DFT results

r2SCAN predicts that orthorhombic As2 Cs3 Y1 (Ibam) has a bulk modulus of 15 GPa.
HSE06 predicts that Na6Li6MgO7 (R-3) has a calculated minimum direct band gap of 4.05 eV.
r2SCAN predicts that beta-TeO3 (11-20) has an ionization energy of 9.02 eV.
r2SCAN+rVV10 predicts that Li2MgB4C4 (P21/m) has a ΔE_f of -0.33 eV atom⁻¹.